First-principles data

HfSiGe$_2$ (R3m, #160) by LDA+SOC → mean Fermi speed 2.064 10⁵ m/s
InS (P63mc) by PBE → mean Fermi speed 3.987 10⁵ m/s